According to r2SCAN, wolframite InNbO4 has a r2SCAN high-frequency relative permittivity of 4.80.
According to HSEsol, Cs12Pb11HgBr24Cl12 (C2/m, #12) has an E_form of -1.45 eV per atom.
According to HSE06, MgGaO(BO3) (Pnma) has a calculated smallest direct gap of 5.37 eV.
At the PBE0 level, PbGeF6 (R-3) shows a calculated smallest direct gap of 7.70 eV, a D_calc of 4.71 g/cm3 and an energy relative to competing phases of -60 meV/atom.
According to r2SCAN, a (010)-oriented surface of CoSn4 (Ccce, #68) has an adsorption energy of intact H2O (r²SCAN) of -0.12 eV.
According to r²SCAN+U+rVV10, a (111)-oriented surface of harmunite (CaFe2O4) has a surface energy per unit area of 1.56 J m-2.
According to the study of a defect (r²SCAN+rVV10, against HSE06's band edges), a substitutional Ga impurity at the Ge site in PdGeS3 (C2/m, #12) has an energy of formation of the defect with the Fermi energy at the gap centre, in the growth limit that favours it of 0.55 eV.
According to r2SCAN, SrPd3Bi2 (C2/m) has a mean atomic volume of 22.8 Å^3/atom.